Calculated properties

Crystal & Symmetry & System & Method & Result & experiment \\
\hline
TiH3 (titanium hydride) & Fm-3m & - & r2SCAN & E_form -0.18 eV/atom & - \\
ZrBr2 (zirconium bromide) & R3m & - & HSE06 & computed bandgap energy 1.10 eV & - \\
Zn2AsPSe6 & R3 & - & r2SCAN+rVV10 & volume 23.3 Å3/atom & - \\
BaCdBi2 & I4/mmm & - & r2SCAN+rVV10 & E_form -0.67 eV/atom & - \\
PtBeSi (platinum beryllium silicide) & Pnma & - & PBE & ρ 9.57 g/cm3; formation energy with respect to competing phases 21 meV per atom; E_coh per atom 5.13 eV/atom; total DOS at the Fermi energy 0.20 per eV per atom & - \\
BaNi2Si (barium nickel silicide) & P6_3/mmc & - & phonons alone in r2SCAN, at 300 K & electron mean free path λ at 300 K (r2SCAN) 5.2 nm & - \\
Au2ZnSiSe4 & I-4 & - & r2SCAN+rVV10 & ρ 7.13 g/cm3; formation energy with respect to competing phases 144 meV per atom; E_coh per atom 3.39 eV/atom & - \\
LuY4In3 & Cmcm & - & r2SCAN & net spin moment 0.00 μ_B/atom & - \\
Zn2Cs2AsP & P-6m2 & - & r2SCAN+rVV10 with independent particles and HSE06's gap & high-frequency dielectric constant ε∞ in the independent-particle approximation 7.50; polarization-dependent absorption edge shift 0.86 eV; theoretical maximum solar cell efficiency for a film 500 nm thick 21.0 %; absorption coefficient at 589 nm 10.18 per μm & - \\
Ca2BeN2 (calcium beryllium nitride) & I4/mmm & gap: HSE06 & the Bethe-Salpeter equation (on r2SCAN's bands) & Eb^BSE (lowest singlet exciton) 0.174 eV; energy difference ΔE between the first non-dark singlet state and the lowest singlet state 174 meV; exciton singlet–triplet splitting 15.9 meV & - \\
intermetallic ScNiGa5 & P4/mmm & - & PBEsol with the coupling to phonons & γ 8.27 mJ/(mol K²) & - \\
BaCN2 & R-3m & - & PBEsol & ρ 3.70 g/cm3 & BaCN2 (orthorhombic, Pn21a or Pnma): density 3.11 g/cm³ (single crystal, X-ray density, X-ray diffraction) \\